First-principles data

Formula; Case; Theory; Remark; Quadrupole coupling C_Q of ¹⁷O [MHz]
low-density non-crystalline InGaZnO4 (mass density 5.24 g/cm³); "O atom (bonded to 3 In; 3.97 Å from the defect) at interstitial H (charge -1; as a hydroxyl; nearest metals Zn at 2.4 Å, In at 2.6 Å, In at 3.0 Å, Ga at 3.2 Å and Ga at 3.2 Å)"; LAK on r2SCAN geometries; "such values missed their lab check; a learned potential made the glass; metals trap two of the electrons, and in HSE06 such forms are almost never as stable as charge +1; includes a lasting rearrangement of the glass"; 5.05